crystal	system	theory	remark	result
amorphous InGaZnO_x (In/Ga/Zn molar ratio 4/1/1)	In atom (with a share of the trapped electrons; neighbours O at 2.06, 2.10, 2.15 and 2.35 Å; nearest metal In at 2.97 Å; 1.94 Å from the defect) at an O vacancy (charge 0; the missing O was bonded to 4 In; nearest metals In at 1.6 Å, In at 1.9 Å, In at 2.0 Å, In at 2.7 Å and In at 3.6 Å)	LAK on r²SCAN geometries	such values missed their lab check, which had only other elements; a learned potential made the glass	¹¹⁵In C_Q 119 MHz; electric-field-gradient (EFG) asymmetry η 0.46
amorphous In-Ga oxide (In:Ga = 1:2)	In atom (bonded to 6 O; 3.98 Å from the defect) at interstitial H (charge +1; as a hydroxyl; nearest metals Ga at 2.5 Å, In at 2.6 Å, Ga at 2.7 Å, Ga at 2.8 Å and In at 3.2 Å)	r²SCAN	such values missed their lab check, which had only other elements; a learned potential made the glass	¹¹⁵In C_Q 354 MHz; electric-field-gradient (EFG) asymmetry η 0.26
amorphous InGaZnO_x (In/Ga/Zn molar ratio 2/3/1)	In atom (bonded to 6 O; 3.58 Å from the defect) at interstitial H (charge +1; as a hydroxyl; nearest metals Ga at 2.4 Å, Ga at 2.5 Å, Ga at 3.2 Å, Ga at 3.2 Å and In at 3.5 Å)	LAK on r²SCAN geometries	such values missed their lab check, which had only other elements; a learned potential made the glass; includes a lasting rearrangement of the glass	¹¹⁵In C_Q -265 MHz
a-InZnO (In:Zn = 5:1)	In atom (bonded to 6 O; 3.71 Å from the defect) at interstitial H (charge -1; as a hydroxyl; nearest metals Zn at 2.5 Å, In at 2.7 Å, In at 2.9 Å, In at 2.9 Å and In at 3.1 Å)	HSE06 on r²SCAN geometries	such values missed their lab check, which had only other elements; a learned potential made the glass; it may ionize in a larger cell; metals trap two of the electrons, and in HSE06 such forms are almost never as stable as charge +1; includes a lasting rearrangement of the glass	¹¹⁵In C_Q 240 MHz
a-InZnO (In:Zn = 1:2)	In atom (bonded to 4 O; to 5 O without the defect; 2.13 Å from the defect) at an O vacancy (charge 0; the missing O was bonded to 2 In and 1 Zn; nearest metals In at 1.6 Å, Zn at 1.6 Å, In at 2.1 Å, Zn at 2.9 Å and Zn at 3.2 Å)	r²SCAN	such values missed their lab check, which had only other elements; a learned potential made the glass	¹¹⁵In C_Q 236 MHz; electric-field-gradient (EFG) asymmetry η 0.54
a-InGaO (In:Ga = 3:1)	In atom (bonded to 5 O; to 6 O without the defect; 3.77 Å from the defect) at an O vacancy (charge +2; the missing O was bonded to 4 In; nearest metals In at 2.2 Å, In at 2.4 Å, In at 2.7 Å, In at 2.7 Å and In at 3.3 Å)	HSE06 on r²SCAN geometries	such values missed their lab check, which had only other elements; a learned potential made the glass; includes a lasting rearrangement of the glass	¹¹⁵In C_Q -183 MHz
amorphous InGaZnO_x (In/Ga/Zn molar ratio 3/1/1)	In atom (bonded to 6 O at 2.10 to 2.26 Å), pristine structure from quench run 7	LAK on r²SCAN geometries	such values missed their lab check, which had only other elements; a learned potential made the glass	¹¹⁵In C_Q 148 MHz
a-InGaO (In:Ga = 2:1)	In atom (bonded to 6 O; 2.47 Å from the defect) at an O vacancy (charge 0; the missing O was bonded to 4 In; nearest metals In at 1.8 Å, In at 1.9 Å, In at 2.4 Å, In at 2.5 Å and Ga at 3.5 Å)	HSE06 on r²SCAN geometries	such values missed their lab check, which had only other elements; a learned potential made the glass	¹¹⁵In C_Q 269 MHz
amorphous InGaZnO_x (In/Ga/Zn molar ratio 1/2/1)	In atom (bonded to 5 O and 1 H; to 6 O without the defect; 1.99 Å from the defect) at an O vacancy holding two H (charge +2; as one H on metal and a hydroxyl; the missing O was bonded to 2 In, 1 Ga and 1 Zn; nearest metals Zn at 2.0 Å, In at 2.2 Å, In at 2.3 Å, Ga at 2.5 Å and In at 3.4 Å)	HSE06 on r²SCAN geometries	such values missed their lab check, which had only other elements; a learned potential made the glass	¹¹⁵In C_Q 172 MHz
amorphous In2O3	In atom (bonded to 5 O at 2.00 to 2.25 Å), defect-free, quenched sample 7	LAK on r²SCAN geometries	such values missed their lab check, which had only other elements; a learned potential made the glass; the sign means little, as η is near 1	¹¹⁵In C_Q 239 MHz
amorphous InGaZnO_x (In/Ga/Zn molar ratio 10/1/1)	In atom (bonded to 6 O at 2.08 to 2.46 Å), pristine structure from quench run 7	LAK on r²SCAN geometries	such values missed their lab check, which had only other elements; a learned potential made the glass	¹¹⁵In C_Q -232 MHz
underdense amorphous InGaZnO4 of density 5.24 g/cm³	In atom (bonded to 5 O; 2.65 Å from the defect) at interstitial H (charge +1; as a hydroxyl; nearest metals Zn at 2.5 Å, In at 2.7 Å, Zn at 3.0 Å, Zn at 3.1 Å and Ga at 3.4 Å)	HSE06 on r²SCAN geometries	such values missed their lab check, which had only other elements; a learned potential made the glass; includes a lasting rearrangement of the glass	¹¹⁵In C_Q -209 MHz
amorphous InGaZnO_x (In/Ga/Zn molar ratio 3/2/1)	In atom (bonded to 5 O at 2.03 to 2.29 Å), pristine structure from quench run 6	LAK on r²SCAN geometries	such values missed their lab check, which had only other elements; a learned potential made the glass	¹¹⁵In C_Q 175 MHz
amorphous In-Zn oxide (In:Zn = 2:1)	In atom (bonded to 5 O; 3.95 Å from the defect) at interstitial H (charge -1; as H on metal; nearest metals Zn at 1.6 Å, Zn at 1.8 Å, Zn at 2.9 Å, In at 2.9 Å and In at 3.1 Å)	HSE06 on r²SCAN geometries	such values missed their lab check, which had only other elements; a learned potential made the glass; usually not the lowest form at this charge	¹¹⁵In C_Q 460 MHz
a-InZnO (In:Zn = 1:3)	In atom (bonded to 5 O; 3.37 Å from the defect) at an O vacancy holding two H (charge 0; as two H on metals; the missing O was bonded to 4 Zn; nearest metals Zn at 1.7 Å, Zn at 2.0 Å, Zn at 2.5 Å, Zn at 3.1 Å and Zn at 3.4 Å)	LAK on r²SCAN geometries	such values missed their lab check, which had only other elements; a learned potential made the glass; includes a lasting rearrangement of the glass	¹¹⁵In C_Q -236 MHz
amorphous In-Ga-Zn oxide (In:Ga:Zn = 5:1:6)	In atom (bonded to 5 O; 3.58 Å from the defect) at interstitial H (charge -1; as a hydroxyl; nearest metals Zn at 2.5 Å, Zn at 2.6 Å, Ga at 2.6 Å, Zn at 2.7 Å and Zn at 3.0 Å)	HSE06 on r²SCAN geometries	such values missed their lab check, which had only other elements; a learned potential made the glass; it may ionize in a larger cell; metals trap two of the electrons, and in HSE06 such forms are almost never as stable as charge +1; includes a lasting rearrangement of the glass	¹¹⁵In C_Q 182 MHz
amorphous InGaZnO_x (In/Ga/Zn molar ratio 2/1/3)	In atom (bonded to 5 O; 3.50 Å from the defect) at an O vacancy holding one H (charge -1; as H on metal; the missing O was bonded to 2 In and 2 Zn; nearest metals Zn at 1.7 Å, In at 1.8 Å, Zn at 2.0 Å, In at 2.4 Å and In at 3.5 Å)	r²SCAN	such values missed their lab check, which had only other elements; a learned potential made the glass; it may ionize in a larger cell; metals trap two of the electrons, and in HSE06 such forms are almost never as stable as charge +1	¹¹⁵In C_Q -297 MHz; electric-field-gradient (EFG) asymmetry η 0.71
amorphous InGaZnO_x (In/Ga/Zn molar ratio 5/1/3)	In atom (bonded to 6 O; 3.84 Å from the defect) at an O vacancy with one H 3.8 Å away (charge -1; as H on metal; the missing O was bonded to 1 Ga and 2 Zn; the metals nearest to the vacant site are In at 1.6 Å, In at 1.8 Å, Zn at 1.9 Å, Zn at 3.5 Å and In at 3.6 Å)	LAK on r²SCAN geometries	such values missed their lab check, which had only other elements; a learned potential made the glass; it may ionize in a larger cell; metals trap two of the electrons, and in HSE06 such forms are almost never as stable as charge +1	¹¹⁵In C_Q -203 MHz
amorphous In-Ga oxide (In:Ga = 1:5)	In atom (bonded to 5 O at 2.05 to 2.26 Å), defect-free, quenched sample 4	r²SCAN with semicore states	such values missed their lab check, which had only other elements; a learned potential made the glass	¹¹⁵In C_Q -170 MHz
amorphous In-Ga oxide (In:Ga = 1:1)	In atom (bonded to 5 O; 2.80 Å from the defect) at interstitial H (charge +1; as a hydroxyl; nearest metals In at 2.7 Å, In at 2.7 Å, In at 2.8 Å, Ga at 3.0 Å and Ga at 3.4 Å)	LAK on r²SCAN geometries	such values missed their lab check, which had only other elements; a learned potential made the glass	¹¹⁵In C_Q 292 MHz
amorphous In-Zn oxide (In:Zn = 1:5)	In atom (bonded to 5 O; 2.94 Å from the defect) at an O vacancy (charge +2; the missing O was bonded to 2 In and 2 Zn; nearest metals Zn at 2.3 Å, Zn at 2.4 Å, In at 2.4 Å, In at 2.7 Å and Zn at 2.9 Å)	HSE06 on r²SCAN geometries	such values missed their lab check, which had only other elements; a learned potential made the glass	¹¹⁵In C_Q 309 MHz
amorphous InGaZnO_x (In/Ga/Zn molar ratio 1/4/1)	In atom (with a share of the trapped electrons; neighbours O at 2.14, 2.23, 2.42 and 2.47 Å; nearest metal Zn at 2.71 Å; 4.24 Å from the defect) at interstitial H (charge -1; as a hydroxyl; nearest metals Ga at 2.4 Å, Zn at 2.5 Å, Ga at 2.8 Å, In at 2.8 Å and Zn at 3.0 Å)	HSE06 on r²SCAN geometries	such values missed their lab check, which had only other elements; a learned potential made the glass; metals trap two of the electrons, and in HSE06 such forms are almost never as stable as charge +1	¹¹⁵In C_Q -374 MHz; electric-field-gradient (EFG) asymmetry η 0.36